We ran AFQMC on the volume (against r2SCAN) on Na3As-type lithium phosphide and found that its AFQMC volume correction is -0.7 %.

We ran AFQMC on the volume (against r2SCAN) on LiScTi$_2$O$_6$ (lithium scandium titanium oxide) [Pmc2$_1$] and found that its AFQMC volume correction is -0.5 %.

When BaSrSnO$_4$ (barium strontium tin oxide) [I4mm] is calculated with AFQMC on the volume (against r2SCAN), the AFQMC volume correction is -0.9 %.